Simulation summary

With PBEsol, we obtain for ordered Mg0.5Cd0.25Zn0.25Se [Pmm2] a mean electronic dielectric constant ε_∞ of 5.987 and a long-wavelength refractive index n_∞ averaged over polarisation directions of 2.447. Calculations on BaPt2Zn2 intermetallic [I4/mmm] (+1.12% shear strain between [100] and [001]) with r²SCAN (remark: without LO-TO splitting) yield a highest phonon wavenumber at q = 0 (without LO–TO splitting) of 169 cm⁻¹. In the lab, unstrained Cu3AsS4 (famatinite, I-42m) shows a = 5.29, c = 10.465 Å. In the lab, unstrained Cu3AsS4 (tetragonal, I-42m) shows a density of 4.38 g/cm³ (natural mineral, minor Sb). Calculations on Cu3AsS4 [I-42m] (+1% uniaxial strain along [100]) with r²SCAN yield a c of 10.44 angstrom, a D_calc of 4.500 g cm⁻³, a nearest-neighbor distance averaged over all atoms of 2.269 angstrom, a minimum first-shell coordination distance d_min of Cu of 2.271 angstrom, a maximum first-shell Cu–neighbour separation r_max of 2.302 angstrom and an average transverse strain of -0.380 %. With PET-OMat-S (machine-learned potential), we obtain for Cs2ZnTiTe4 (cesium zinc titanium telluride) [I-42m] a lowest zone-center optical phonon frequency (negative if imaginary) of 25.77 cm⁻¹. Calculations on Sr3MgCo2O6 (strontium magnesium cobalt oxide) [C2] with r²SCAN (remark: not the ground state) yield a mean Mg–neighbor distance (4 nearest neighbors) of 1.937 angstrom and a mean Co–neighbor distance (4 nearest neighbors) of 1.961 angstrom. Calculations on SrBi2O6 (strontium bismuth oxide) [P-31m] (at 12 GPa) with PBEsol yield a lowest zone-center optical phonon frequency (negative if imaginary) of 64.60 cm⁻¹, a mean electronic dielectric constant ε_∞ of 4.594, a long-wavelength refractive index n_∞ averaged over polarisation directions of 2.143 and a birefringence Δn (n_e − n_o) of -0.258. Calculations on ordered PbS0.4Se0.6 [I4/mmm] with HSE06 yield a ΔH_f of -0.6 eV per atom. In the lab, SnAg2CdS4 (orthorhombic, Cmc21) shows a density of 4.9521 g/cm³ (X-ray density). Calculations on kesterite SnAg2CdS4 with r²SCAN yield a D_calc of 4.848 g cm⁻³, a nearest-neighbor distance averaged over all atoms of 2.471 angstrom, an a-axis length of 5.879 angstrom, a c of 11.40 angstrom and a mean bond length between the Sn site and its 4 nearest neighbours of 2.420 angstrom.